DFT results

r2SCAN gives a neutral In-on-Te antisite in InTe in Fm-3m (32-atom cell) a DOS within ~0.4 eV of E_F of 0.394 states/eV per atom.
LDA predicts that VSiC2 in P3m1 has a DOS within ~0.4 eV of E_F of 0.431 states/eV per atom.
optB88-vdW gives Ga substituting for Ge (site 1 of 3) in GeC in C2 (1 in 15) a DOS within ~0.4 eV of E_F of 0.259 states/eV per atom.
r2SCAN gives ordered W0.5Mo0.5N in P3m1 a DOS within ~0.4 eV of E_F of 0.377 states/eV per atom.
rVV10 predicts that ZrNb3C4 in R-3m has a DOS within ~0.4 eV of E_F of 0.341 states/eV per atom.
r2SCAN predicts that Sb substituting for Si (site 2 of 6) in SnGeSi3 in R3m (1 in 18) has a DOS within ~0.4 eV of E_F of 0.128 states/eV per atom.
r2SCAN gives Bi substituting for Sb in cuprostibite (Cu2Sb) (1 in 8) a DOS within ~0.4 eV of E_F of 0.273 states/eV per atom.
PBEsol gives HfTi2 in P-3m1 (remark: doubtful: the average over energy may be far from the value at the Fermi level itself, and can even change the other way) a DOS within ~0.4 eV of E_F of 1.150 states/eV per atom.
LAK gives Re substituting for W in C15 HfW2 in Fd-3m (1 in 16) a DOS within ~0.4 eV of E_F of 0.379 states/eV per atom.
PBE gives ScNi6C2S2 in Pm a DOS within ~0.4 eV of E_F of 0.549 states/eV per atom.
rSCAN gives Sb substituting for Pt in VPtS4 in P-3m1 (1 in 4) a DOS within ~0.4 eV of E_F of 0.456 states/eV per atom, a spin polarization ratio near the Fermi energy of 80.45 %, a net spin magnetic moment per cell of 5 μ_B and a highest spin moment of any atom of 1.433 μ_B.
r2SCAN gives TaNb2V3N6 in P-6m2 a DOS within ~0.4 eV of E_F of 0.148 states/eV per atom.